First-principles data

Compound & Space group & System & Method & Remark & Result \\
\hline
HfTi$_3$Ga$_2$ & Pmc2$_1$ & neutral Ti self-interstitial ($\mathrm{Ti_{i}}$), vs. pure elements, 24 atoms/cell & LAK & doubtful: it includes the strain energy of another functional's geometry & ΔE$_f$ 3.26 eV \\
K$_4$CdBi$_2$ & R$\bar{3}$m & (11$\bar{2}$0) facet, 12.2 Å slab & r2SCAN & - & E$_{vac}$ − E$_{CBM}$ 2.45 eV \\
La$_3$IrPt$_2$ & C2/m & Fe incorporated on the Pt sublattice (FePt) (site 1 of 2), 1 out of 12 & HSE06 & - & electronic density of states near the Fermi level (within about 0.4 eV) 0.504 states/eV per atom; spin polarization ratio near the Fermi energy -2.27 %; total spin magnetic moment of the cell 2.568 Bohr magnetons; max. atomic spin moment m$_s$ 3.058 Bohr magnetons \\
Nb2RuCo3 & P63/mmc & (10-10) surface, 12.4 Å film & r2SCAN & - & theoretical bandgap energy 0.00 eV \\
ScZn$_2$Ga$_2$ & I4/mmm & (100) facet, 3.9 Å slab & r2SCAN+rVV10 & - & electronic density of states near the Fermi level (within about 0.2 eV) 0.479 states/eV per atom \\
Ga$_3$AlN$_2$P$_2$ & R3m & C incorporated on the N sublattice (CN) (next to 4 Ga), doped with 25% carbon & PBEsol & - & electronic density of states near the Fermi level (within about 0.4 eV) 0.154 states/eV per atom \\
ZrIBr2 & Cmcm & - & r2SCAN+rVV10 & doubtful: it includes the strain energy of another functional's geometry & formation enthalpy -1.68 eV atom⁻¹ \\
In3GaSe2S2 & P3m1 & - & MS0 & - & theoretical largest eigenvalue gap in the neighborhood of the Fermi level 0.998 eV; theoretical HOMO-LUMO gap 0.998 eV \\
Cu2Ge & P4/nmm & (001) surface, 11.9 Å film & PBEsol & - & surface energy 0.99 J m⁻² \\
Sc$_3$Rh$_4$Cu & R$\bar{3}$m & (10$\bar{1}$0) facet, 3.8 Å slab & r2SCAN & - & electronic density of states near the Fermi level (within about 0.2 eV) 0.580 states/eV per atom \\
Cu$_2$CrSe$_4$ & P$\bar{4}$2m & - & r2SCAN-L & doubtful: the gap is so narrow that the bands may be crossed or inverted & theoretical bandgap energy 0.12 eV \\
Sc$_2$SiSe & R$\bar{3}$m & (10$\bar{1}$0) facet, 10.9 Å slab & HSE06 & doubtful: it includes the strain energy of another functional's geometry & surface energy 1.70 J m⁻² \\
LaPtSbO$_6$ & P312 & (11$\bar{2}$0) facet, 5.3 Å slab & r2SCAN+rVV10 & - & VBM depth below vacuum 6.38 eV \\
MgAgP & F-43m & - & PBEsol & - & lowest optical phonon frequency at Γ (imaginary shown as negative) 131.5 cm⁻¹ \\
PdNiAu$_2$Sn$_6$ & P2$_1$/c & (010) facet, 6.4 Å slab & r2SCAN & - & surface energy 0.56 J m⁻² \\
B4P2AsSb & R3m & (11-20) surface, 6.7 Å film & HISS & - & theoretical lowest direct bandgap 1.756 eV \\
Nb$_6$WZn & I4/mmm & neutral missing W atom (VW), 32-atom simulation cell & HSE06 & - & electronic density of states near the Fermi level (within about 0.4 eV) 0.837 states/eV per atom \\
ScAuSn & P6$_3$mc & (10$\bar{1}$0) facet, 11.8 Å slab & r2SCAN+D3(BJ)-ATM & - & work function 4.62 eV \\
Ti$_2$In & P6$_3$/mmc & (11$\bar{2}$0) facet, 9.4 Å slab & SevenNet-0 (machine-learned potential) & - & surface energy 1.37 J m⁻² \\
Au6Ag5Ge & Immm & neutral Ag vacancy (site 2 of 3), 36-atom cell, from the pure elements & r2SCAN+SOC & doubtful: it includes the strain energy of another functional's geometry & ΔE$_f$ 0.49 eV \\
ZrSn$_4$S$_6$Se$_4$ & P3m1 & N incorporated on the S sublattice (NS) (site 4 of 6), 1 out of 18 & r2SCAN+rVV10 & - & theoretical largest eigenvalue gap in the neighborhood of the Fermi level 0.638 eV; theoretical HOMO-LUMO gap 0.638 eV \\
Sc$_2$Ni$_2$O$_7$ & Fd$\bar{3}$m & Ti incorporated on the Sc sublattice (TiSc), 1 out of 8 & PBEsol & - & lattice parameter a 9.402 Å; mean dopant–neighbour distance over the 8 closest atoms 2.126 Å; volumetric strain based on volume per atom -0.701 % \\
Mo$_3$Al$_2$C & P4$_1$32 & W incorporated on the Mo sublattice (WMo), 1 out of 12 & PBEsol & - & substitutional energy 0.27 eV \\
ZnGaAlSe$_3$Te & P1 & neutral Al antisite on the Zn site (AlZn), 35-atom simulation cell & HSE06 & - & theoretical largest eigenvalue gap in the neighborhood of the Fermi level 2.431 eV; theoretical HOMO-LUMO gap 0.000 eV \\
Ta2SnO6 & C2/c & - & HSE06 & - & theoretical largest eigenvalue gap in the neighborhood of the Fermi level 3.067 eV; theoretical HOMO-LUMO gap 3.067 eV \\
KH & Fm-3m & Rb substituting for K, 1 in 16 & r2SCAN+D3(BJ) & doubtful: it includes the strain energy of another functional's geometry & substitutional energy 0.11 eV \\
Pd$_6$Ag$_2$B & Fm$\bar{3}$m & neutral missing B atom (VB), vs. pure elements, 36 atoms/cell & AM05 & doubtful: it includes the strain energy of another functional's geometry & ΔE$_f$ 1.81 eV \\
Sc$_6$CN$_2$ & - & (100) surface slab, approximately 14 Å thick, indexed in the ordered unit cell, with Al on the outermost Sc sites & LDA & - & electronic density of states near the Fermi level (within about 0.2 eV) 0.524 states/eV per atom \\
Ca$_3$ZnMnO$_6$ & R$\bar{3}$c & Co incorporated on the Zn sublattice (CoZn), 1 out of 4 & r2SCAN & not the ground state & lattice parameter a 9.110 Å; lattice parameter c 10.55 Å; mean dopant–neighbour distance over the 6 closest atoms 2.128 Å; volumetric strain based on volume per atom -0.197 % \\
AgNO3 & P21212 & (001) surface, 10.2 Å film & HSE06 & - & nearest-neighbor distance averaged over all atoms 1.478 Å; z$_{max}$ − z$_{min}$ of the slab's atomic positions 9.170 Å; min. internuclear distance 1.234 Å \\
LaYO$_2$Te & I4mm & - & PBEsol & - & lowest optical phonon frequency at Γ (imaginary shown as negative) 73.88 cm⁻¹ \\
RbTlTaSBr$_5$ & Imm2 & - & HSE06 & - & theoretical bandgap energy 2.69 eV \\